First-principles data

We ran HSE06 hybrid DFT on an Al–Li defect pair ($\mathrm{Al_{Zn}}$–$\mathrm{Li_{Zn}}$) in IGZO (InGaZnO$_{4}$) (space group P2/m, monoclinic) (Ga and Zn ordered in rows, charge +1, spin 1/2, about C1 symmetry, nucleus: In with 6 O at 2.15 to 2.26 Å, 3.12 Å from the atom with the most spin) (remark: the isotropic part lacks core polarization) and found that its isotropic part of the ¹¹⁵In hyperfine interaction is -15.8 MHz and its anisotropic ¹¹⁵In hyperfine interaction constant b (A∥ = a + 2b) is -0.53 MHz.
We ran PBEsol on HSE06 geometries on a C–Sn defect pair ($\mathrm{C_{O}}$–$\mathrm{Sn_{In}}$) in bixbyite indium oxide (charge 0, spin 1/2, on the In site with 6 O at a mean 2.18 Å, about C1 symmetry, nucleus: In with 1 C at 2.15 Å and 5 O at 2.19 to 2.29 Å, 2.15 Å from the atom with the most spin) (remark: the isotropic part lacks core polarization) and found that its isotropic part of the ¹¹⁵In hyperfine interaction is -143 MHz and its anisotropic ¹¹⁵In hyperfine interaction constant b (A∥ = a + 2b) is 5.81 MHz.
We ran DD-PBE0 on HSE06 geometries on an interstitial H atom ($\mathrm{H_{i}}$) in zinc-blende indium phosphide (space group F-43m, cubic) (charge 0, spin 1/2, about C3v symmetry, nucleus: In with 3 P at 2.58 Å, with the most spin) (remark: this charge is never the stable one; the isotropic part lacks core polarization) and found that its isotropic part of the ¹¹⁵In hyperfine interaction is 3393 MHz and its anisotropic ¹¹⁵In hyperfine interaction constant b (A∥ = a + 2b) is 102 MHz.